Calculated properties

Co2NiAg (R3m); EAM (force field); minimum optical phonon frequency ω_min at the Γ point (imaginary modes negative) 61.57 cm^-1
α-cristobalite SiO2 (P41212), +2.4% uniaxial strain along [100]; BKS (force field); E_strained − E_unstrained 1.501 meV/atom; tension-positive uniaxial stress 1.473 GPa
CdSe2Sn, isolated sheet; r²SCAN; hole eff. mass (directional harmonic avg.) 0.663 mₑ
AlCs2I6Li (P4/mmm); MACE-MPA-0 (machine-learned potential); V/N 41.9 Å^3/atom
Se3Y2 (R-3m); LDA; bulk elastic modulus 35 GPa
ordered Sn0.0625Ge0.1875Si0.75 (R3m); PET-MAD-S 1.6 (machine-learned potential); V/N 21.4 Å^3/atom
Al2O5Si (Cmcm); PBEsol; energy relative to the Pnnm phase 74.07 meV/atom
ordered Sn0.5Si0.25Ge0.25O2 (Immm), +3% (001) biaxial strain; PBEsol (remark: doubtful: the gap is so narrow that the bands may be crossed or inverted); calculated E_g^dir 0.097 eV